Crystal	Space group	Case	Method	Remark	Result
rearranged NH2/NH-terminated amorphous Si3N4 after adsorption of 0.9 HF/nm²	-	1.16 nm² supercell	HSE06//r2SCAN+rVV10	a rebuilt layer, which a real surface needn't reach; one patch of a glass that a learned potential made	E_vac(modified) − E_vac(unmodified), each relative to the potential deep in the slab -0.18 eV
GaAs	F-43m	C_As at the perfect screw dislocation, Burgers vector 1/2⟨110⟩, line along ⟨110⟩, core structure: glide set, reconstructed with a double period, one defect per 16.0 Å of line	HSE06 on r2SCAN geometries	the same calculation in r2SCAN missed its lab check in Si	segregation energy to the dislocation with E_F at VBM + 0.17 eV, sign chosen so that positive means attraction 0.68 eV; segregation energy to the dislocation with E_F at VBM + 1.16 eV, sign chosen so that positive means attraction 0.26 eV
Mo(cyclo[CCHCHCHCHCH])(C6H6) adsorbed on Mo/N-terminated β-Mo2N(001)	-	-	rev-vdW-DF2	this method missed its lab check	energy of formation from Mo(s), CH4(g) and H2(g) 10.08 eV
lutetium-doped Hf0.5Zr0.5O2 in the polar Pca2_1 phase, Lu on 6.25% of cation sites with compensating V_O on 1.56% of O sites	-	film orientation (001), biaxial strain +2%, alloy model: one Hf15Zr15Lu2O63 SQS, domain state: single, tensor axes: 1 = long axis, 3 = P direction from the fluorite reference	DFT-r2SCAN	not checked against measurements	elastic stiffness C44 80 GPa; elastic stiffness C55 57 GPa; elastic stiffness C66 92 GPa
CsCl-type RuSi(110) slab with one Ag-for-Ru substitution 0.2 Å below its Ru/Si-terminated surface	-	-	RPBE on rescaled rev-vdW-DF2 geometries	the same calculation in rev-vdW-DF2 missed its lab check on pure metals; reference state: run without spin, though it may be magnetic	segregation energy E_seg with respect to the same type of site at a depth of 4.2 Å (negative if this site is favoured) -2.03 eV
amorphous SiC:H with a hydrogen content of 42 at.% (simulation cell Si40C44H60)	-	reaction Si-Si + H2O → Si-OH + H-Si of one molecule with one Si-Si bond, representative site, bond length 2.41 Å, first shell of attacked Si: 3 C + 1 Si, first shell of leaving Si: 3 C + 1 Si at 100°, 104°, 118° to the bond	transition-state theory on r2SCAN+rVV10	not checked against measurements; the glass is a bond-switching model; the highest of 2 saddles; no tunnelling or back reaction	log10 of the pre-exponential factor in s⁻¹ at 900 °C, including the zero-point contribution 12.0
Gd,Ta co-doped antipolar orthorhombic Pbca ZrO2 with 6.25% Gd and 6.25% Ta on the cation sites	-	cell and ions relaxed to zero stress, single Zr28Gd2Ta2O64 SQS cell	DFT-PBEsol	not checked against measurements	ΔE relative to the polar Pca2_1 phase -11.7 meV per formula unit
isolated Cl adatom on Ru(0001)	-	-	transition-state theory on RPBE with r2SCAN+rVV10's prefactor	the same calculation in r2SCAN+rVV10 missed its lab check on barriers; only a scale, as the barrier is under 3 kT	hopping rate per path in the easiest direction at 400 °C 2.1e+11 s⁻¹